| Crystal | Symmetry | Functional | Result |
|---|---|---|---|
| yttrium copper silicide (YCu2Si2) | I4/mmm | r²SCAN | r.m.s. amplitude of thermal vibration of Y along the c-axis at T = 298 K 0.077 angstrom; rms displacement of Y perpendicular to c at 298 K 0.066 angstrom; r.m.s. amplitude of thermal vibration of Cu along the c-axis at T = 298 K 0.078 angstrom; rms displacement of Cu perpendicular to c at 298 K 0.083 angstrom; r.m.s. amplitude of thermal vibration of Si along the c-axis at T = 298 K 0.070 angstrom; rms displacement of Si perpendicular to c at 298 K 0.073 angstrom |
| Sc2Ti2O5Se2 | I4/mmm | r²SCAN | effective LO phonon energy ħω_LO 63 meV |